Computed values

When LaMg$_3$(110) on top of lanthanum zirconate (110) is calculated with r²SCAN+rVV10, the shortest interatomic distance across the interface is 2.04 Å and the interface dipole barrier is 1.39 eV.
When zirconium silicate (110) on top of ruthenium aluminide (100) is calculated with r²SCAN+rVV10 (remark: this method missed its lab check), the static dielectric constant ε$_⊥$ of the film perpendicular to its plane is 12.4.
When Pm-3m Ni3Ge(110) on P-4m2 CdZnTe2(112) [zincblende (110)] is calculated with r²SCAN+rVV10, the shortest interatomic distance across the interface is 2.42 Å and the interface dipole barrier is -0.29 eV.
We ran HSE06 with spin–orbit coupling on a zinc telluride/CdS$_{1-x}$Se$_x$ (x = 0.8125) heterostructure, pseudomorphic on GaSb(001) and found that its CBM of CdS$_{0.1875}$Se$_{0.8125}$ relative to ZnTe is -1.333 eV, its VBM of ZnTe relative to CdS$_{0.1875}$Se$_{0.8125}$ is 0.834 eV, its calculated band gap of ZnTe is 1.959 eV and its calculated band gap of CdS$_{0.1875}$Se$_{0.8125}$ is 1.460 eV.
When InGaAs$_2$(001) [zincblende (100)] on top of CaMg$_2$As$_2$(10$\bar{1}$1) is calculated with r²SCAN+rVV10, the ideal work of separation is 0.77 J/m², the shortest interatomic distance across the interface is 2.51 Å and the interface dipole barrier is 1.15 eV.
We ran r²SCAN+rVV10 with HSE06 band edges on a film of SrPd$_2$(111) on silica(101) (P4$_1$2$_1$2) (remark: this method failed a lab check: a barrier's change between two metals on one substrate) and found that its Φ$_{Bn}$ is 2.97 eV and its Φ$_{Bp}$ is 4.58 eV.
When Mo(110) on YAlO3(001) (orthorhombic perovskite structure) is calculated with r²SCAN+rVV10 (remark: this method failed a lab check: a work of adhesion's change between two substrates), the ideal work of separation is 1.94 J/m², the W$_{ad}$ (capped at 2γ_metal) is 1.94 J/m² and the θ$_c$ is 115 degrees.
When hafnium silicate (100) on top of Sr$_2$PdO$_3$(101) is calculated with r²SCAN+rVV10, the ideal work of separation is 0.81 J/m², the shortest interatomic distance across the interface is 1.92 Å and the interface dipole barrier is 2.88 eV.
We ran r²SCAN on the a-Mg$_{0.7}$In$_{0.3}$O$_{1.15}$/4H-SiC heterojunction (remark: a learned potential made the glass) and found that its insulator mass density ρ is 4.306 g cm⁻³ and its insulator ε$_∞$ is 3.421.
When a magnesium sulfide/Zn$_{0.4375}$Cd$_{0.1875}$Mg$_{0.375}$S heterostructure, pseudomorphic on GaAs(001) is calculated with HSE06 with spin–orbit coupling, the CBM of Zn$_{0.4375}$Cd$_{0.1875}$Mg$_{0.375}$S relative to MgS is -0.537 eV, the VBM of MgS relative to Zn$_{0.4375}$Cd$_{0.1875}$Mg$_{0.375}$S is -0.700 eV, the calculated band gap of MgS is 4.534 eV and the calculated band gap of Zn$_{0.4375}$Cd$_{0.1875}$Mg$_{0.375}$S is 3.297 eV.
We ran r²SCAN+rVV10 with HSE06 band edges on the Cu$_2$MgSiS$_4$(110)/zinc silicon nitride (100) interface and found that its VBM of Cu$_2$MgSiS$_4$ relative to ZnSiN$_2$ is 1.45 eV and its CBM of Cu$_2$MgSiS$_4$ relative to ZnSiN$_2$ is -0.32 eV.
When cobalt monosilicide (110) on top of Cr$_3$C(011) is calculated with r²SCAN+rVV10, the ideal work of separation is 4.42 J/m², the shortest interatomic distance across the interface is 1.90 Å and the contact potential difference is 0.48 eV.